Calculated properties

When Sn$_3$GeSi$_2$N$_8$ (Pm, #6) (under biaxial strain of -1.6% in the (010) plane) is calculated with DFT-PBE, the hole effective mass m$_h$* harmonically averaged over directions is 1.675 m₀, the strain energy is 7.540 meV/atom and the half-trace of the in-plane stress tensor (compression negative) is -5.227 GPa. When CdPbSe2 (P3m1) is calculated with DFT-PBEsol (remark: doubtful), the hole effective mass m$_h$* harmonically averaged over directions is 0.601 m₀. We ran DFT-PBE on MgZn$_2$Te$_3$ (Imm2, #44) (under biaxial strain of +2% in the (001) plane) and found that its hole effective mass m$_h$* harmonically averaged over directions is 0.246 m₀. When GaAlN2 (P3m1) (+1.5% biaxial strain in the (11-20) plane, other dimensions held) is calculated with DFT-PBE, the hole effective mass m$_h$* harmonically averaged over directions is 0.591 m₀, the strain energy is 6.597 meV/atom and the half-trace of the in-plane stress tensor (compression negative) is 6.283 GPa. When Zr$_3$Ti$_2$O$_{10}$ (I4/mmm, #139) is calculated with DFT-PBE (remark: doubtful), the hole effective mass m$_h$* harmonically averaged over directions is 0.651 m₀. We ran DFT-PBEsol on Al$_2$SeS (Pmn2$_1$, #31) and found that its hole effective mass m$_h$* harmonically averaged over directions is 0.842 m₀. We ran DFT-PBEsol on Mg$_2$Sb$_3$AsO$_{12}$ (Cmm2, #35) and found that its hole effective mass m$_h$* harmonically averaged over directions is 1.713 m₀, its arithmetic mean of the Voigt and Reuss shear moduli is 101.0 GPa, its VRH Young's modulus is 254.5 GPa, its isotropic Poisson ratio (VRH) is 0.261 and its aggregate compressional wave velocity V$_P$ is 7.345 km/s. We ran DFT-PBE on HfGe$_3$O$_8$ (C2/m, #12) and found that its hole effective mass m$_h$* harmonically averaged over directions is 1.599 m₀. When a nanosheet of Ge$_5$SiP$_6$ is calculated with DFT-PBE, the hole effective mass m$_h$* harmonically averaged over directions is 0.385 m₀. We ran DFT-PBE on LiH2OCl (Cmcm) (-0.75% biaxial strain in the (100) plane) (remark: doubtful) and found that its hole effective mass m$_h$* harmonically averaged over directions is 1.637 m₀. When aluminium sulfide (R$\bar{3}$c, #167) is calculated with DFT-PBE, the hole effective mass m$_h$* harmonically averaged over directions is 0.721 m₀. When SnSi$_3$O$_8$ (Cmmm, #65) (sheared by +3.38% between the [010] and [001] axes) is calculated with DFT-r2SCAN, the hole effective mass m$_h$* harmonically averaged over directions is 1.366 m₀, the strain energy is 4.125 meV/atom and the tangential stress is 4.432 GPa. We ran GLLB-SC on SnZnO$_2$ (Aem2, #39) (remark: doubtful) and found that its hole effective mass m$_h$* harmonically averaged over directions is 1.482 m₀. We ran PBE+D3(BJ) on Ga$_3$PAs$_2$ (Cm, #8) (+1.2% uniaxial deformation along [001]) and found that its hole effective mass m$_h$* harmonically averaged over directions is 0.132 m₀, its strain energy is 0.952 meV/atom and its axial stress under uniaxial loading (tensile positive) is 1.162 GPa. We ran DFT (LDA) on SnGe$_3$Se$_4$ (Pm, #6) (remark: doubtful: the gap is so narrow that the bands may be inverted) and found that its hole effective mass m$_h$* harmonically averaged over directions is 0.324 m₀. When Mg$_3$ZnSe$_4$ (P$\bar{4}$3m, #215) (in the unit cell of ZnCd$_3$Se$_4$) is calculated with DFT-PBEsol, the hole effective mass m$_h$* harmonically averaged over directions is 0.409 m₀, the arithmetic mean of the Voigt and Reuss shear moduli is 18.13 GPa, the VRH Young's modulus is 47.35 GPa, the elastic stiffness constant C$_{11}$ is 55.68 GPa and the elastic stiffness constant C$_{12}$ is 33.08 GPa. When LiNa$_2$CuS$_2$ (P$\bar{6}$m2, #187) is calculated with DFT-PBEsol (remark: doubtful), the hole effective mass m$_h$* harmonically averaged over directions is 0.271 m₀. We ran DFT-PBEsol on BaCaZr$_2$O$_6$ (I$\bar{4}$2m, #121) and found that its hole effective mass m$_h$* harmonically averaged over directions is 1.276 m₀. We ran DFT (LDA) on a nanosheet of Sb$_2$SeTe$_2$ and found that its hole effective mass m$_h$* harmonically averaged over directions is 0.231 m₀. When MgZn$_4$CdS$_6$ (C2, #5) is calculated with DFT-PBEsol, the hole effective mass m$_h$* harmonically averaged over directions is 0.395 m₀. When W$_3$MoSe$_8$ (P$\bar{6}$m2, #187) (under biaxial strain of +0.5% in the (0001) plane) is calculated with PBE+D3(BJ), the hole effective mass m$_h$* harmonically averaged over directions is 0.847 m₀, the strain energy is 0.648 meV/atom and the half-trace of the in-plane stress tensor (compression negative) is 1.128 GPa. When vacancy-ordered double perovskite potassium hexabromostannate (Fm$\bar{3}$m, #225) (in the unit cell of K$_2$SeBr$_6$) is calculated with DFT-PBE (remark: doubtful), the hole effective mass m$_h$* harmonically averaged over directions is 1.161 m₀. When GeSi$_3$O$_8$ (C2/m, #12) (+2% uniaxial deformation along [001]) is calculated with DFT-PBEsol, the hole effective mass m$_h$* harmonically averaged over directions is 1.308 m₀, the strain energy is 2.652 meV/atom and the axial stress under uniaxial loading (tensile positive) is 5.360 GPa. When Ba$_8$Sb$_4$OH$_2$ (I4/mmm, #139) is calculated with DFT-PBEsol, the hole effective mass m$_h$* harmonically averaged over directions is 0.248 m₀. We ran GFN1-xTB (tight binding) on TiSi$_4$C$_5$ (R3m, #160) and found that its hole effective mass m$_h$* harmonically averaged over directions is 1.289 m₀. When B$_3$NP$_2$ (Imm2, #44) (under biaxial strain of +3% in the (100) plane) is calculated with DFT-PBEsol, the hole effective mass m$_h$* harmonically averaged over directions is 0.290 m₀, the strain energy is 28.58 meV/atom and the half-trace of the in-plane stress tensor (compression negative) is 15.41 GPa. We ran DFT-PBE on ZrTi$_3$O$_8$ (P$\bar{4}$m2, #115) (16 GPa) (remark: doubtful) and found that its hole effective mass m$_h$* harmonically averaged over directions is 3.140 m₀. We ran DFT-PBEsol on GeSiO$_4$ (C2, #5) (+4.5% uniaxial deformation along [001]) (remark: doubtful) and found that its hole effective mass m$_h$* harmonically averaged over directions is 3.475 m₀. When HfTi$_3$O$_8$ (Cmmm, #65) (under biaxial strain of +4.5% in the (010) plane) is calculated with PBE+U, the hole effective mass m$_h$* harmonically averaged over directions is 2.216 m₀. We ran WC on Sc2Al3BN6 (P3m1) and found that its hole effective mass m$_h$* harmonically averaged over directions is 1.351 m₀. We ran DFT-PBEsol on BaSrTi2O6 (Fm-3m) (-1.2% biaxial strain in the (001) plane) (remark: doubtful) and found that its hole effective mass m$_h$* harmonically averaged over directions is 1.132 m₀. When HfGeSi$_2$O$_8$ (R3m, #160) is calculated with DFT-PBE, the hole effective mass m$_h$* harmonically averaged over directions is 1.786 m₀.